When chlorine atoms randomly occupying carbon lattice sites in WC in P-6m2 (defect-to-lattice-site ratio 5.9:100, corresponding to 12% of the carbon positions) is calculated with LDA on PBEsol geometries, the DOS at EF is 0.26 states/(eV atom).
We ran r²SCAN + Boltzmann transport with a constant mean free path on PtPb4 in P4/nbm (DFT-r2SCAN optimised crystal structure) (remark: this method missed its lab check; the mean Hall coefficient's sign depends on the scattering that is assumed) and found that its 295 K ordinary Hall coeff. (low field, B along a, − for electrons, + for holes) is -2.27 ×10⁻¹⁰ m³/C, its low-field ordinary Hall coeff. (295 K, B ∥ c, n-type negative) is -4.63 ×10⁻¹⁰ m³/C and its ordinary ⟨RH⟩ (295 K, B → 0, orientation average) is -3.06 ×10⁻¹⁰ m³/C.